First-principles data

the reaction MoOF4* → MoOF3* + F* on Mo(110) precovered with 7.1 CH3 per nm², 1.12 nm² cell
functional: RPBE//rev-vdW-DF2
remark: the barrier may be too high, as the path starts above the reactants' lowest state; the layer rearranges into a higher form than its reference, and a lower one may exist
energy of the transition state less that on the clean surface, both relative to the gas: 2.68 eV

OsAl (Pm-3m, #221), Hf diffusion via vacancies, starting from Hf_Os + V_Os, lowest-energy pair with Hf moved to the Al site
functional: optB86b-vdW on r2SCAN geometries
remark: not checked against measurements; an upper bound; activation energies built on it missed their lab check
migration barrier (in all three dimensions): 3.28 eV
top of the highest hop in which the guest moves (above the lowest guest-vacancy pair): 1.82 eV

(110)-oriented germanium in which every top surface atom carries one H atom, etch step (*Ge)(*GeH)2GeF + F2(g) → (*GeH)2GeF2 + *GeF (F2 breaking the Ge-Ge back bond), 1.36 nm² slab model
functional: HSE06-D3(BJ)//r2SCAN+rVV10
remark: not checked against measurements
reaction energy (from the separated reactants to the product): -5.93 eV

HZO (Pc, #7), defect pair of Y incorporated on the Zr sublattice and a vacancy on the O sublattice, polar orthorhombic phase, Hf and Zr in alternate (001) planes, charge +2, spin 1/2, on the O site with 1 Hf and 2 Zr at a mean 2.11 Å, about C1 symmetry, nucleus: Hf with 7 O at 2.05 to 2.22 Å, 2.14 Å from the atom with the most spin
functional: DD-PBE0 on HSE06 geometries
net spin on the atom (in its Voronoi cell): -0.019 electrons

rearranged form of bare monoclinic HfO2(001), then modified (O replaced by 2 F: 5.7 per nm²), recoil ejection of F from the surface, kick along the outward normal to the F atom, which has 1 F-Hf bond to the surface and is outermost, 1.06 nm² cell at 0 K
functional: r2SCAN meta-GGA
length of its F-Hf bond to the surface (before the kick): 1.89 Å
Bader charge of the kicked F (before the kick): -0.67 e
mean Bader charge of the Hf bonded to it (before the kick): 2.74 e

O at the Σ3 (111)[1-10] symmetric tilt grain boundary (coherent twin) in fcc Ir, 1.3 solute atoms per nm²
functional: RPBE
remark: the same calculation in r2SCAN missed its lab check
segregation energy from its most stable site in bulk Ir (negative if bound) (most stable site): -0.15 eV

niobium disilicide (P6₂22, #180), C at a vacancy trap on the Nb sublattice
functional: r2SCAN+rVV10 on rescaled r2SCAN geometries
remark: not checked against measurements
log10 of the vacancies per host atom needed to trap half of the C (100 °C): -15.0
log10 of the vacancies per host atom needed to trap half of the C (400 °C): -8.8
log10 of the vacancies per host atom needed to trap half of the C (800 °C): -5.8

the aqueous cleavage of the Ga-N bond of GaCl2(H2O)-NHGa(OH)2(H2O) (a cluster model of GaN) by HCl, 3 further explicit waters, etchant at 1 mol/L, its parts already together, a path on which the metal first binds the new group
functional: ωB97M-V/SMD//B3LYP-D4
remark: this method missed its lab check; includes the metal's uptake of water; the metal may hold too few waters; forms with a further bridge, which can be much lower, were left out
Gibbs energy of the reactant complex relative to the separated reactants (25 °C): -21.3 kJ/mol
Gibbs energy of the first transition state relative to the separated reactants (Ga-Cl forms, 25 °C): 1.5 kJ/mol
Gibbs energy of the intermediate relative to the separated reactants (with the bond whole and a new group other than water on the metal, 25 °C): -35.1 kJ/mol
Gibbs energy of the second transition state relative to the separated reactants (Ga-N breaks, 25 °C): 31.0 kJ/mol
Gibbs energy of the product complex relative to the separated reactants (25 °C): -54.6 kJ/mol

silicon vacancy close to the Si(111)/Si₃N₄ interface, 1.7 Å on the Si side of interface 1, site bonded to 4 Si atoms
functional: HSE06 hybrid DFT
remark: one site in one model; the defect moves or rebonds away from this site
net spin moment (charge state 0): 0.00 μB
shortest distance across the vacancy, Si-Si (charge state 0): 3.02 Å

Cu substituting for Co at the Σ9 (221)[1-10] symmetric tilt grain boundary in fluorite CoSi₂, area per solute atom of 1.27 nm²
functional: r2SCAN meta-GGA
remark: not checked against measurements
segregation energy from a substitutional site in bulk CoSi2 (negative if bound) (most stable site): -0.05 eV

amorphous In-Zn oxide (In:Zn = 1:5), O atom (bonded to 1 In and 3 Zn; 3.21 Å from the defect) at interstitial H (charge +1; as a hydroxyl; nearest metals Zn at 2.4 Å, Zn at 2.6 Å, Zn at 2.6 Å, Zn at 2.8 Å and Zn at 2.9 Å)
functional: HSE06 on r2SCAN geometries
remark: such values missed their lab check; a learned potential made the glass; includes a lasting rearrangement of the glass
quadrupole coupling C_Q of ¹⁷O: -2.19 MHz

gaseous Cr(C2H4)(CO)5, name: pentacarbonyl(ethylene)chromium
functional: binary-encounter-Bethe (BEB) theory on G0W0 levels//ωB97X-D3(BJ)
remark: not checked against measurements
total electron-impact ionization cross section at 50 eV: 22.1 Å²
total electron-impact ionization cross section at 70 eV: 24.4 Å²
total electron-impact ionization cross section at 100 eV: 24.8 Å²
total electron-impact ionization cross section at 200 eV: 21.0 Å²
total electron-impact ionization cross section at 500 eV: 13.0 Å²
total electron-impact ionization cross section at 1000 eV: 8.08 Å²

otherwise bare (10-10) surface of β-Si₃N₄ with 9.1 H adatoms per nm², A = 1.32 nm² per surface cell
functional: r2SCAN+rVV10
remark: a rebuilt layer, which a real surface needn't reach
mean Bader charge before the modification (surface Si bonded to 1 H of the added atoms): 3.12 e
mean Bader charge after the modification (surface Si bonded to 1 H of the added atoms): 3.12 e
mean length of the intact back bonds to N before the modification (surface Si bonded to 1 H of the added atoms): 1.666 Å
mean length of the intact back bonds to N after the modification (surface Si bonded to 1 H of the added atoms): 1.731 Å

surface reaction Al(CH₃CH(CH₂)CH₃)2(ads) + RuF₅(ads) → Al(CH₃CH(CH₂)CH₃)2F(ads) + RuF₄(ads) on Al-terminated RuAl(100)
functional: harmonic transition-state theory on r2SCAN+rVV10//rev-vdW-DF2
remark: the same calculation in rev-vdW-DF2 missed its lab check on barriers; a lower minimum lies just before the saddle; only an estimate, as no saddle converged
log10 of the forward rate constant in s⁻¹ (200 °C, per site at unit coverages): 10.5
log10 of the forward rate constant in s⁻¹ (300 °C, per site at unit coverages): 11.0
log10 of the forward rate constant in s⁻¹ (400 °C, per site at unit coverages): 11.3

gaseous InCl2(iPr-amd), name: dichloro(N,N'-diisopropylacetamidinato)indium
functional: B2GP-PLYP-D3(BJ)//ωB97X-D3(BJ)
remark: not checked against measurements
vertical ionization energy: 8.32 eV
adiabatic ionization energy: 7.96 eV
adiabatic electron affinity: 1.02 eV
anion vertical detachment energy: 2.34 eV

alpha-gallium nitride, defect pair of Be incorporated on the Ga sublattice and a vacancy on the N sublattice, global-minimum configuration found for each charge state
functional: HSE06 hybrid DFT
remark: not checked against measurements
relaxation volume (charge +2, Fermi level at the valence band top): 3.4 Å³
relaxation volume (charge +2, Fermi level at the conduction band bottom): 15.6 Å³
slope of the formation energy with tensile biaxial strain in the (001) plane (charge +2, Fermi level at the valence band top): -142 meV/%
slope of the formation energy with tensile strain under uniaxial stress along [100] (charge +2, Fermi level at the valence band top, minimum over orientations): -61 meV/%
slope of the formation energy with tensile strain under uniaxial stress along [100] (charge +2, Fermi level at the valence band top, maximum over orientations): -22 meV/%

zircon-type ZrSiO₄, Be incorporated on the Si sublattice
functional: r2SCAN meta-GGA
remark: this charge state isn't settled
distance from the Be atom to its nearest neighbour, O (charge +1): 1.49 Å
displacement of the Be atom from the lattice site (charge +1): 0.37 Å

the gas-phase dissociative electron attachment e⁻ + TeCl(NiPr2) → Te(NiPr2)⁻ + Cl
functional: B2GP-PLYP-D3(BJ)//ωB97X-D3(BJ)
remark: not checked against measurements
thermochemical threshold energy at 0 K: 1.25 eV

tetragonal (P42/nmc) HfO2 with Li on 6.25% of the cation sites and compensating vacancies on 4.69% of the O sites, stress-free, one quasi-random Hf30Li2O61 cell
functional: r2SCAN+rVV10
remark: the tetragonal cell is distorted, and is tetragonal only on average
mean Bader charge of Li: 0.91 e
mean Bader charge of Hf: 2.73 e
mean Bader charge of O: -1.37 e

elementary step CH₃I* → CH₃* + I* on the Al/Cu-terminated η2-CuAl(001) surface, with cell axes ordered b < c < a
functional: RPBE//rev-vdW-DF2
activation barrier from the adsorbed reactant: 0.58 eV
energy of the transition state relative to the gas-phase reactant: 0.49 eV

reaction Hf(N(CH3)2)2Cp(NH)* → Hf(N(CH3)2)Cp(NH)* + N(CH3)2* on Hf/N-terminated HfN(100)
functional: rev-vdW-DF2
Hf-N distance in the transition state (breaking bond): 3.62 Å
magnitude of the transition state's imaginary frequency (rigid slab): 99 cm-1
net Bader charge on the adsorbate in the transition state: -1.21 e
zero-point correction to the forward barrier: -0.07 eV

amorphous Al₂O₃ surface with OH at an areal density of 7.2 nm⁻², O atom (bonded to C and Ti; one of 2 alike) of intact adsorbed Ti(OiPr)4, adsorbate coverage of 0.45 per nm²
functional: PBEsol ΔSCF on r2SCAN+rVV10 geometries
remark: not checked against measurements; one small patch, and a learned potential made the glass; the surface is metastable, as it has a lower form; a bond of the surface opens
core-level O 1s binding-energy shift (relative to O bonded to C and Ti in gaseous Ti(OiPr)4): 0.38 eV

silicon (Fd-3m, #227), Pd_i at the undissociated 60° dislocation core, Burgers vector 1/2⟨110⟩, line along ⟨110⟩, glide plane (111), core structure: glide set, with a 5/7 ring and its core atoms paired along the line, one defect per 15.4 Å of line
functional: HSE06 on r2SCAN geometries
remark: the same calculation in r2SCAN missed its lab check
binding energy to the dislocation (positive if they attract, charge 0): 0.96 eV

Y,V-codoped polar orthorhombic ZrO₂ (Pca2₁) with 9.38% Y and 9.38% V on the cation sites, zero pressure, single Zr₂₆Y₃V₃O₆₄ SQS realization, lowest switching path found with all atoms free to move independently, 32 f.u.
functional: HSE06 on r2SCAN+rVV10 geometries
remark: the polar phase is strongly distorted
computed band gap (at the transition state): 3.57 eV

rhenium adatom on gold (111)
functional: r2SCAN+rVV10
distance to the nearest Au atom (at the easiest hop's saddle): 2.57 Å
height above the clean surface's outermost atom (at the easiest hop's saddle): 1.84 Å
Bader charge (at the easiest hop's saddle): 0.54 e
magnitude of its Hirshfeld spin moment (at the easiest hop's saddle): 4.10 μB

clean TiN(100), N atom (in C4H13N2Si; bonded to 2 C and Si, and to Ti of the surface) of the adsorbed product of the step SiH(NMe2)3 → SiH(NMe2)2* + NMe2*, adsorbate coverage of 0.86 per nm²
functional: PBEsol ΔSCF on r2SCAN+rVV10 geometries
remark: not checked against measurements; the program warned about the relaxation's electronic state; the product may have lower forms; the hole is probably overscreened in this small cell
core-level N 1s binding-energy shift (relative to N bonded to 2 C and Si in gaseous SiH(NMe2)3, after adding the adsorbate-free surface's work function): -1.67 eV

H-transfer step NH₃(ad) + hfac(ad) → NH₂(ad) + hfacH(ad) on the (100) facet of Rh, Hhfac: hexafluoroacetylacetone (enol), hfac: hexafluoroacetylacetonate
functional: rev-vdW-DF2
remark: not checked against measurements
reaction energy (each species adsorbed separately): -0.18 eV

interstitial Pd in a-SiCN:H with 39 at.% H, charge q = +2, E_F − E_VBM = E_g/2, mean of the per-cell minimum-energy sites
functional: DD-PBE0 on r2SCAN geometries
remark: not checked against measurements; the glass is a bond-switching model; the glass settled further in some cells
solution energy (against a free Pd atom): 0.59 eV

In-Ga-Zn oxide (amorphous, 2:3:1 metal atomic ratio), In atom (bonded to 5 O at 2.04 to 2.43 Å), defect-free, melt-quenched sample 5
functional: r2SCAN with semicore states
remark: such values missed their lab check, which had only other elements; a learned potential made the glass
quadrupole coupling C_Q of ¹¹⁵In: 252 MHz

AlH(CH₃)₂* → Al(CH₃)₂* + H* on Al₃Sc(111) (Al/Sc-terminated) with 2.5 nm⁻² of preadsorbed N,N'-dimethylacetamidinate, 2.03 nm² cell, Me-amd: N,N'-dimethylacetamidinate
functional: optB88-vdW//rev-vdW-DF2
remark: this method puts whole depositions too far uphill
reaction energy (each species adsorbed separately): -0.23 eV

Al₃O₃N glass, reaction Al-O + HCl → Al-Cl + H-O of one molecule with one Al-O bond, at one 1.76 Å bond picked as typical, with the attacked Al bonded to 2 O and 2 N, and the leaving O to 3 Al at angles of 93° and 137° to the bond, before the molecule comes
functional: r2SCAN+rVV10
remark: a learned potential made the glass
Bader charge of the attacked Al: 2.43 e
Bader charge of the leaving O: -1.68 e

amorphous SiO2 with 1.4 free OH per nm², one impact of a neutral 25 eV Xe atom, incident along the normal, on a line that passes 0.34 Å from O 0.6 Å below the top and 1.46 Å from Si 1.2 Å below the top, slab at 0 K
functional: r2SCAN meta-GGA
remark: not checked against measurements; a longer run might end differently; one trajectory, not a mean; a learned potential made the glass
lasting energy change (of the relaxed slab holding the Xe and whatever left it, at rest, over the untouched slab and the free projectile): -0.03 eV